{"formula": "O3 on CH2CHCH2/Rh(111) at a precoverage of 2.0 CH2CHCH2/nm²", "case": "supercell area of 1.01 nm²", "xc": "RPBE//rev-vdW-DF2", "remark": "the same calculation in rev-vdW-DF2 missed its lab check on clean surfaces; a stray imaginary mode, so a lower structure may lie near; an adsorbed state may be short-lived; it may split as it lands", "adsorption energy E_ads (negative = bound) [eV]": -1.81}
{"formula": "zinc blende boron nitride", "case": "complex formed by a missing N atom and a missing B atom (v_N–v_B), charge +2, spin 1, about C3v symmetry, nucleus: B with 4 N at 1.56 to 1.57 Å, 2.9 Å from the atom with the most spin, mean of 3 alike", "xc": "HSE06", "remark": "in a test radical the isotropic part was over 25% off the all-electron value", "smallest-magnitude principal value of the ¹¹B hyperfine tensor [MHz]": -0.24, "intermediate-magnitude principal value of A(¹¹B) [MHz]": -1.30, "largest-magnitude principal value of A(¹¹B) [MHz]": -1.49, "core-polarization contribution to the ¹¹B isotropic hyperfine coupling constant [MHz]": 0.11}
{"formula": "a-SiO2 (4.1 Si-CH3/nm²)", "case": "etch step (*O)2Si(CH3)2 + HF(g) + NH3(g) → (*O)2SiF(CH3) + CH4(g) + NH3(g) (HF replacing CH3, with NH3 as the proton's relay), site: Si, initial bonds: O 1.64 Å, O 1.65 Å, C 1.84 Å, C 1.85 Å, bond broken: 1.84 Å, cell area: 1.45 nm²", "xc": "transition-state theory on RPBE//r2SCAN+rVV10", "remark": "r2SCAN+rVV10 missed its lab check on barriers; a higher saddle may lie on the way; may include the release of crowding strain; one patch of a glass that a learned potential made; one site of one small amorphous model", "log10 of the elementary-step rate constant in s⁻¹ from the adsorbed state at T = 25 °C": -17.0, "log10 of the elementary-step rate constant in s⁻¹ from the adsorbed state at T = 250 °C": -5.0, "log10 of the elementary-step rate constant in s⁻¹ from the adsorbed state at T = 600 °C": 1.3}
{"formula": "V_O with added S near the a-Al2O3/a-InGaZnO4 interface", "case": "within non-crystalline InGaZnO4, 2.4 Å from interface no. 1", "xc": "HSE06", "remark": "one site in one model; one charge is only metastable; the glass itself may hold the carrier; includes a wider rearrangement of the stack; this method missed its lab check", "ε(+4/+3) − E_VBM, a-InGaZnO4 [eV]": 3.05, "ε(+2/+1) − E_VBM, a-InGaZnO4 [eV]": 2.72}
{"formula": "C-type yttrium oxide", "case": "native O interstitial (O_i), charge +1, spin 1/2, about C1 symmetry, nucleus: O with 1 O at 1.32 Å and 3 Y at 2.31 to 2.60 Å, 1.32 Å from the atom with the most spin", "xc": "HSE06", "¹⁷O isotropic hyperfine coupling constant [MHz]": -32.1, "¹⁷O anisotropic HFCC A_aniso (A∥ = A_iso + 2A_aniso) [MHz]": -69.4, "Voronoi spin population of the atom [electrons]": 0.387, "atomic s spin population ρs (PAW sphere) [electrons]": 0.006, "PAW-sphere p spin population of the atom [electrons]": 0.318}
{"formula": "a-InGaZnO4 at a low density of 5.53 g/cm³", "case": "O atom (bonded to 1 In, 2 Ga and 1 Zn at 1.90 to 2.31 Å), non-defective cell, melt-quench realization 2", "xc": "LAK on r2SCAN geometries", "remark": "such values missed their lab check; a learned potential made the glass", "C_Q(¹⁷O) [MHz]": 2.58}
{"formula": "decomposition of adsorbed Mo(PF2)2(PF3)3 to adsorbed Mo(PF2)2(PF3)2 and adsorbed PF3 on the Mo(110) surface", "xc": "harmonic transition-state theory on RPBE//rev-vdW-DF2", "remark": "a bond is so stretched that an adsorbate may be little more than its pieces; the barrier may be too low, as DFT didn't follow the whole path", "log10 k_fwd (s⁻¹) at 200 °C": 10.6, "log10 k_fwd (s⁻¹) at 300 °C": 11.0, "log10 k_fwd (s⁻¹) at 400 °C": 11.3}
{"formula": "I/γ-TiAl(110) (Al-terminated)", "case": "supercell area of 1.37 nm²", "xc": "optB88-vdW//rev-vdW-DF2", "remark": "not checked against measurements", "ΔEf per adsorbate at 0.7 nm^-2 vs. I2(g), mean [eV]": -1.50, "ΔEf per adsorbate at 2.2 nm^-2 vs. I2(g), mean [eV]": -1.51, "ΔEf per adsorbate at 3.7 nm^-2 vs. I2(g), mean [eV]": -1.52}
{"formula": "amorphous In-Ga-Zn oxide (In:Ga:Zn = 1:1:4)", "case": "Zn atom (bonded to 4 O; 3.18 Å from the defect) at interstitial H (charge -1; as H on metal; nearest metals Zn at 1.7 Å, In at 1.9 Å, Zn at 2.5 Å, In at 2.9 Å and Zn at 3.2 Å)", "xc": "HSE06 on r2SCAN geometries", "remark": "such values missed their lab check; a learned potential made the glass; usually not the lowest form at this charge", "electric quadrupole interaction constant C_Q(⁶⁷Zn) [MHz]": 21.4}
{"formula": "an adlayer of atomic C on Si-terminated IrSi(011) (axes b < a < c)", "case": "1.57 nm² cell", "xc": "optB88-vdW//rev-vdW-DF2", "remark": "not checked against measurements; the surface itself rearranges; at best metastable in rev-vdW-DF2", "average formation energy per adsorbate at a coverage of 10.2 nm⁻², relative to gas-phase CH4 and H2 [eV]": 2.89, "average formation energy per adsorbate at a coverage of 10.8 nm⁻², relative to gas-phase CH4 and H2 [eV]": 2.91, "average formation energy per adsorbate at a coverage of 11.4 nm⁻², relative to gas-phase CH4 and H2 [eV]": 2.96}
{"formula": "α-PbO2-type TiO2 with 1 Ge substituted for Ti per 16 formula units", "case": "stress σ = 0", "xc": "LDA", "remark": "the same calculation in r2SCAN+rVV10 missed its lab check; these methods wrongly put other TiO2 phases below rutile; the α-PbO2-type cell's phonons weren't tested", "total-energy difference (this phase minus rutile) [meV per formula unit]": -25.8}
{"formula": "amorphous SiOCN containing 11 atomic percent hydrogen (modeled as Si40O40N18C10H14)", "case": "reaction Si-C + H2 → Si-H + H-C of one molecule with one Si-C bond, arithmetic mean across 3 typical bonds", "xc": "PBE0-D3(BJ) on r2SCAN+rVV10 geometries", "remark": "the same calculation in r2SCAN+rVV10 missed its lab check on reaction energies; the glass is a bond-switching model", "reaction energy relative to the gas-phase molecule and the pristine glass (negative = exothermic) [eV]": 1.10}
{"formula": "H-terminated Si(001)-(2×1) under +3.0% in-plane strain", "case": "reaction SiCl2(g) + H* → SiHCl2* (insertion in a surface bond) at a surface Si atom, 2.51 nm² supercell", "xc": "rev-vdW-DF2//r2SCAN+rVV10", "remark": "not checked against measurements", "precursor-state adsorption energy before reaction (negative = bound) [eV]": -0.63, "energy change on going from the separated reactants to the product [eV]": -1.76}
{"formula": "orthorhombic titanium disilicide", "sg": "Fddd, #70", "case": "a shortest, b intermediate, c longest", "xc": "PBEsol on rescaled r2SCAN geometries", "remark": "not checked against measurements", "bulk ballistic G/A along [100] (T = 300 K) [×10¹⁵ S/m²]": 0.672}
{"formula": "W_Hf near the a-HfO2/a-InGa3Zn2O8 interface", "case": "distance to interface 2 = 0.6 Å, in a-HfO2, O coordination number 6", "xc": "r2SCAN", "remark": "one site in one model; shallow levels aren't counted", "thermodynamically stable charge state for all Fermi levels in the gap of amorphous InGa3Zn2O8 [e]": 2}
{"formula": "N_O in amorphous In-Ga-Zn-O (In:Ga:Zn = 3:1:1)", "case": "at the oxygen site whose three bonds to indium measured 2.09, 2.12 and 2.15 Å before defect formation", "xc": "r2SCAN", "remark": "a learned potential made the glass; not checked against measurements, and a related check on crystals missed; the RPA puts such levels lower in energy; one site in one model", "transition level ε(+1/-1) measured down from the CBM [eV]": 0.27}
{"formula": "gaseous SnH3(NiPr2)", "xc": "PBE0-D3(BJ)", "molecular dipole moment [D]": 0.71, "energy of the highest-lying occupied molecular orbital [eV]": -5.84, "computed frontier orbital energy gap [eV]": 5.53, "zero-point vibrational energy (ZPVE) [kJ/mol]": 563.6, "molar entropy under standard conditions of pressure, 298 K [J/(mol K)]": 453, "strongest IR band position (harmonic) [cm^-1]": 702}
{"formula": "RhSi", "sg": "Pnma", "case": "randomly placed interstitial O atoms, 6.0 per 100 lattice sites, atoms at rest, averaged over directions", "xc": "LDA + Kubo-Greenwood on PBEsol geometries", "remark": "not checked against measurements; may be somewhat high, as the method gives the perfect crystal a resistivity too; the host has few or slow carriers, so it may be off severalfold; many defects may have changed form on relaxing", "residual resistivity ρ0 [μΩ-cm]": 202, "ρ_res/c (c = defect concentration) [μΩ cm per % of sites]": 34}
{"formula": "the reaction SiH2OCH(CH2N(CH3)2)(CH3)* → SiHOCH(CH2N(CH3)2)(CH3)* + H* on Cu(111)", "xc": "harmonic transition-state theory on optB88-vdW//rev-vdW-DF2", "remark": "the same calculation in rev-vdW-DF2 missed its lab check on barriers", "log10 k_fwd (s⁻¹) at 200 °C": 11.3, "log10 k_fwd (s⁻¹) at 300 °C": 11.6, "log10 k_fwd (s⁻¹) at 400 °C": 11.9, "log10 of the backward rate constant in site⁻¹ s⁻¹ at 300 °C and unit coverages": 11.3}
{"formula": "InGaZnO4 (R3m) with Si on 25% of the In sites (3.1×10²¹ cm⁻³)", "case": "crystal with Ga and Zn in separate layers, periodic array of neutral dopants, at the undoped r2SCAN lattice, no spin-orbit coupling", "xc": "TASK on r2SCAN geometries", "remark": "not checked against measurements", "EV(doped) − EV(undoped) with the host cores aligned [eV]": 0.081, "VBM spectral weight [%]": 93, "Si contribution to the valence band maximum [%]": 0.0, "CBM energy of the doped crystal relative to the pristine CBM, after alignment at the host cores [eV]": -0.289, "CBM spectral weight [%]": 94, "projection of the CBM state onto Si [%]": 3.4}
{"formula": "adsorbed SiBr4 on the hydroxylated (-111) surface of monoclinic ZrO2, with 4.5 bridging OH groups per nm²", "case": "molecularly adsorbed at 0.75 per nm²", "xc": "r2SCAN+rVV10", "remark": "partly dissociated, with a bond stretched by over 18%; a bond of the surface opens", "surface distortion energy [eV]": 2.76, "adsorbate strain energy (distortion/interaction analysis) [eV]": 3.92, "interaction energy of the deformed adsorbate and surface [eV]": -8.96, "nonlocal vdW term of the adsorption energy [eV]": -0.64, "ZPE change on adsorption [eV]": 0.02, "largest harmonic wavenumber of the adsorbed species [cm^-1]": 706}
{"formula": "monoclinic niobium tetrabromide", "sg": "C2/m, #12", "xc": "r2SCAN+rVV10//rev-vdW-DF2", "remark": "not checked against measurements", "heat of formation (from solid Nb and Br₂ gas) [eV per atom]": -1.3}
{"formula": "aqueous species Ba(H2PO4)(H2O)8⁺", "case": "tricapped trigonal prismatic, singlet, ligand bound by 1 phosphoryl O, protonated at phosphoryl O ×2; ligand, in any protonation state: phosphate", "xc": "ωB97M-V/SMD//B3LYP-D4 with no outer waters", "IAO-derived charge on the barium atom [e]": 1.82, "partial charge of the coordinated H2PO4 group in the intrinsic atomic orbital basis [e]": -0.82, "average IAO charge per water ligand [e]": 0.00, "IAO partial charge of the most positively charged hydrogen atom [e]": 0.434}
{"formula": "otherwise hydrogen-terminated Ge(110) surface", "case": "reaction PH3(g) → PH2* + H* (dissociative adsorption) at two bonded surface atoms (bare Ge and bare Ge), 1.36 nm² supercell", "xc": "transition-state theory on HSE06-D3(BJ)//r2SCAN+rVV10 with a ωB97M-V cluster correction", "remark": "r2SCAN+rVV10 missed its lab check on barriers", "log₁₀ of the rate of crossing the barrier from the gas, per free site, in s⁻¹, at p = 1 Torr and T = 300 °C": -0.5, "log₁₀ of the rate of crossing the barrier from the gas, per free site, in s⁻¹, at p = 1 Torr and T = 400 °C": -0.1, "log₁₀ of the rate of crossing the barrier from the gas, per free site, in s⁻¹, at p = 1 Torr and T = 500 °C": 0.2, "log10 k_ads→TS (k in s⁻¹) at 300 °C": 2.6, "log10 k_ads→TS (k in s⁻¹) at 400 °C": 4.1, "log10 k_ads→TS (k in s⁻¹) at 500 °C": 5.1}
{"formula": "OH-terminated amorphous Al2O3 (7.2 OH nm⁻²)", "case": "reaction [C6H5S]* + Mo(CO)6 → [C6H5S]Mo(CO)5* + CO at a full inhibitor layer of benzenethiol (bound by PhSH + OH* → C6H5S* + H2O; 2.7 per nm²), less one molecule per cell,, surface cell area 1.11 nm²", "xc": "r2SCAN+rVV10", "remark": "one patch of a glass that a learned potential made; the slab has a lower form", "r‡(Mo–S) for the reacting atoms [Å]": 3.22, "r‡(Mo–C) for the reacting atoms [Å]": 2.89}
{"formula": "gas-phase dissociative ionization e⁻ + CuCp(CO) → CuCp + CO⁺ + 2 e⁻", "xc": "r2SCAN-D4//ωB97X-D3(BJ)", "remark": "not checked against measurements", "0 K thermochemical limit for the reaction [eV]": 16.45}
{"formula": "a single Cu adatom on Co(0001) with Si in a quarter of its top layer", "xc": "RPBE", "remark": "not checked against measurements; the added element's arrangement is assumed", "adatom migration barrier for hopping in the most favourable direction [eV]": 0.088}
{"formula": "Ge (Fd-3m) with Sb on 1.85% of the Ge sites (8.1×10²⁰ cm⁻³)", "case": "periodic array of neutral dopants, at the undoped r2SCAN lattice, no spin-orbit coupling, conduction band edge taken at L", "xc": "TASK on r2SCAN geometries", "remark": "the same calculation in HSE06 missed its lab check; the band edge that is followed isn't the host's outermost in this method", "computed carrier-induced bandgap shift at matched electron density (undoped host, uniform neutralising background) [eV]": -0.014}
{"formula": "gas-phase dissociative electron attachment e⁻ + Ni(MeCp) → Ni⁻ + MeCp", "xc": "r2SCAN-D4//ωB97X-D3(BJ)", "remark": "not checked against measurements", "0 K thermochemical limit for the reaction [eV]": 1.64}
{"formula": "hexagonal yttrium ruthenium boride YRu3B2", "sg": "P6/mmm, #191", "case": "r2SCAN-relaxed structure", "xc": "PBEsol", "ballistic conductance per unit area across the (0001) plane [×10¹⁵ S/m²]": 0.749, "ballistic conductance per unit area across the (10-10) plane [×10¹⁵ S/m²]": 0.578, "ballistic conductance per unit area across the (11-20) plane [×10¹⁵ S/m²]": 0.576, "ballistic conductance per unit area across the (10-11) plane [×10¹⁵ S/m²]": 0.727}
{"formula": "bare Mo(110) versus methylated amorphous SiO2 (SiOCH model) with 2.8 Si-CH3 per nm² and 1.4 OH per nm²", "case": "initial uptake of tricarbonyl(trimethylenemethane)ruthenium after the inhibitor bis(dimethylamino)dimethylsilane (100 Pa; a full layer wherever it stays), 10 Pa precursor partial pressure", "xc": "transition-state theory on optB88-vdW//r2SCAN+rVV10 (no better than guessing on published processes)", "remark": "r2SCAN+rVV10 missed its lab check on sticking probabilities; first steps on ideal surfaces, not a film's selectivity; one patch of a glass that a learned potential made; the limits are for a further step that takes 1 s or no time; the slab may have a lower form; this approach missed its lab check on selectivity; uptake on Mo(110) may be too high; uptake on SiOCH may be too high", "lower estimate of log10 of the relative uptake rate, Mo(110) vs. SiOCH, at T = 150 °C": 17.0, "lower estimate of log10 of the relative uptake rate, Mo(110) vs. SiOCH, at T = 250 °C": 13.5, "lower estimate of log10 of the relative uptake rate, Mo(110) vs. SiOCH, at T = 350 °C": 11.1, "upper limit of the log10 uptake-rate ratio Mo(110)/SiOCH at 150 °C": 19.3, "upper limit of the log10 uptake-rate ratio Mo(110)/SiOCH at 250 °C": 15.4, "upper limit of the log10 uptake-rate ratio Mo(110)/SiOCH at 350 °C": 12.6}
{"formula": "(0001) surface of β-Si3N4 covered by 6.0 NH2 and 6.0 NH per nm²", "case": "reaction N-H* + Si(OEt)4 → N-Si(OEt)3* + EtOH (first ligand exchange), 1.50 nm² supercell", "xc": "r2SCAN+rVV10", "d(H–O) at the TS (bond formed) [Å]": 1.36, "d(Si–N) at the TS (bond formed) [Å]": 1.81, "TS bond length of the N–H bond that is cleaved [Å]": 1.16, "TS bond length of the Si–O bond that is cleaved [Å]": 2.24, "lower bound on the imaginary vibrational wavenumber of the transition state [cm^-1]": 559}